Simulation summary

1. cubic perovskite BaMoO$_3$ in Pm$\bar{3}$m, $\mathrm{Se_{Mo}}$, 25% Se: PBEsol+SOC (remark: doubtful: the average over energy may be far from the value at the Fermi level itself, and can even change the other way) density of states N(E) averaged over approximately E$_F$ ± 0.4 eV 0.346 states/eV per atom
2. Ti$_4$Ta$_4$C$_7$N in I$\bar{4}$2m, middle pair: r²SCAN density of states N(E) averaged over approximately E$_F$ ± 0.4 eV 0.294 states/eV per atom
3. Ni5AuSn2 in Ama2, neutral Sn-on-Au antisite, 48-atom cell: r²SCAN density of states N(E) averaged over approximately E$_F$ ± 0.4 eV 0.630 states/eV per atom
4. Mg$_4$YPt$_2$ in P4$_2$/mnm, neutral $\mathrm{Mg_{Y}}$, 28-atom cell: r²SCAN density of states N(E) averaged over approximately E$_F$ ± 0.4 eV 0.439 states/eV per atom
5. Ag8Ge in C2/m: vdW-DF3-opt1 (remark: doubtful) density of states N(E) averaged over approximately E$_F$ ± 0.4 eV 0.263 states/eV per atom
6. WReSe$_2$S$_2$, nanosheet: r²SCAN density of states N(E) averaged over approximately E$_F$ ± 0.4 eV 0.399 states/eV per atom
7. Ta2MoSe4Te2 in P3m1, neutral Ta vacancy (site 1 of 2), 36-atom cell: r²SCAN (remark: doubtful: the cells may differ in a second way, such as a distortion that only some of them made, so their differences needn't come from the stated change) density of states N(E) averaged over approximately E$_F$ ± 0.4 eV 0.514 states/eV per atom
8. HfZrCr$_4$ in F$\bar{4}$3m, neutral $\mathrm{Va_{Hf}}$, 24-atom cell: r²SCAN density of states N(E) averaged over approximately E$_F$ ± 0.4 eV 1.086 states/eV per atom
9. AgBrCl, neutral $\mathrm{Va_{Br}}$ in a sheet, 36-atom cell: GGA-PBEsol density of states N(E) averaged over approximately E$_F$ ± 0.4 eV 0.742 states/eV per atom
10. Mg$_3$Cd$_5$Si$_4$ in P$\bar{4}$3m: SCAN density of states N(E) averaged over approximately E$_F$ ± 0.4 eV 0.128 states/eV per atom, E$_{mix}$ (ref. Mg$_2$Si and Cd$_2$Si, both Fm$\bar{3}$m) -23.88 meV/atom
11. Pt$_5$PbSi in P4/mmm, $\mathrm{Bi_{Si}}$, 1 in 4: SG4 density of states N(E) averaged over approximately E$_F$ ± 0.4 eV 0.260 states/eV per atom
12. VRu$_3$ in Cmcm: GGA-PBEsol density of states N(E) averaged over approximately E$_F$ ± 0.4 eV 1.165 states/eV per atom
13. Co$_5$Pt$_3$Pd$_2$ in P4/mmm: rMGGAC density of states N(E) averaged over approximately E$_F$ ± 0.4 eV 0.845 states/eV per atom, spin polarisation in the vicinity of the Fermi level -65.87 %, largest atomic spin magnetic moment 2.227 μB
14. L12 Fe$_3$Ge, $\mathrm{Ag_{Ge}}$, 12.5% Ag: HSE03 density of states N(E) averaged over approximately E$_F$ ± 0.4 eV 0.494 states/eV per atom, spin polarisation in the vicinity of the Fermi level -49.16 %, total spin magnetic moment of the cell 69.23 μB, largest atomic spin magnetic moment 3.084 μB
15. Zr$_3$Pd$_5$ in P4/mmm: GGA-PBEsol density of states N(E) averaged over approximately E$_F$ ± 0.4 eV 0.599 states/eV per atom
16. HfZrRuSi$_2$ in C2/m: mBEEF density of states N(E) averaged over approximately E$_F$ ± 0.4 eV 0.455 states/eV per atom
17. CoNb3S6 in P6322, Sn substituting for Co, 1 in 4: r²SCAN+rVV10 density of states N(E) averaged over approximately E$_F$ ± 0.4 eV 0.364 states/eV per atom
18. RhCo7 in P-6m2, Al substituting for Co (site 1 of 3), 1 in 21: GGA-PBEsol density of states N(E) averaged over approximately E$_F$ ± 0.4 eV 1.113 states/eV per atom, spin polarisation in the vicinity of the Fermi level -28.56 %, total spin magnetic moment of the cell 32.3 μB, largest atomic spin magnetic moment 1.675 μB
19. VNi$_2$Zn in P4/mmm, $\mathrm{Cd_{Zn}}$, 1 in 8: AM05 density of states N(E) averaged over approximately E$_F$ ± 0.4 eV 0.740 states/eV per atom
20. Zr3Zn3N in Fd-3m: vdW-DF density of states N(E) averaged over approximately E$_F$ ± 0.4 eV 0.660 states/eV per atom
21. Ti$_2$V$_{10}$Cr$_3$Mo in Pmmm: HSE density of states N(E) averaged over approximately E$_F$ ± 0.4 eV 1.102 states/eV per atom, E$_{mix}$ (ref. TiV$_5$Mo$_2$ and TiV$_5$Cr$_2$, both I4/mmm) 2.620 meV/atom
22. Pt5CdSi in P4/mmm: r²SCAN+rVV10+SOC density of states N(E) averaged over approximately E$_F$ ± 0.4 eV 0.590 states/eV per atom
23. La$_2$Au$_3$Al$_4$Ge in C222, $\mathrm{Ga_{Al}}$ (site 3 of 3), 1 in 12: MS-B86bl density of states N(E) averaged over approximately E$_F$ ± 0.4 eV 0.397 states/eV per atom
24. Ag5BiTe6 in C2/m, neutral Te vacancy (site 2 of 2), 36-atom cell: HSE (remark: doubtful: the cells may differ in a second way, such as a distortion that only some of them made, so their differences needn't come from the stated change) density of states N(E) averaged over approximately E$_F$ ± 0.4 eV 0.419 states/eV per atom
25. MnCo2Al in Fm-3m, Zn substituting for Mn, 1 in 8: optB88-vdW density of states N(E) averaged over approximately E$_F$ ± 0.4 eV 0.795 states/eV per atom, spin polarisation in the vicinity of the Fermi level 49.26 %, total spin magnetic moment of the cell 28.03 μB, largest atomic spin magnetic moment 2.685 μB
26. SrAg$_3$Ga$_9$ in P$\bar{1}$, neutral $\mathrm{Va_{Ga}}$ (site 5 of 5), 26-atom cell: r²SCAN density of states N(E) averaged over approximately E$_F$ ± 0.4 eV 0.316 states/eV per atom
27. Sr$_2$Mg$_5$In$_3$ in P$\bar{4}$m2, neutral $\mathrm{In_{Mg}}$ (site 4 of 4), 30-atom cell: HSE density of states N(E) averaged over approximately E$_F$ ± 0.4 eV 0.378 states/eV per atom
28. Ti$_2$Pt$_2$Cu$_2$InAl in P$\bar{4}$m2, $\mathrm{Nb_{Ti}}$ (14-fold site), 1 in 8: BEEF-vdW density of states N(E) averaged over approximately E$_F$ ± 0.4 eV 0.437 states/eV per atom
29. CaY$_2$ZrP$_4$ in P2/m: DFT-LDA density of states N(E) averaged over approximately E$_F$ ± 0.4 eV 0.178 states/eV per atom
30. Ag2V3S6Se in P31m, neutral Ag-on-V antisite, 36-atom cell: HSE density of states N(E) averaged over approximately E$_F$ ± 0.4 eV 0.128 states/eV per atom
31. Sc$_2$FeAu in P4/mmm, neutral $\mathrm{Au_{Fe}}$, 32-atom cell: r²SCAN density of states N(E) averaged over approximately E$_F$ ± 0.4 eV 0.542 states/eV per atom
32. Sc$_3$RuPt$_2$ in P4/mmm: DFT-LDA density of states N(E) averaged over approximately E$_F$ ± 0.4 eV 0.467 states/eV per atom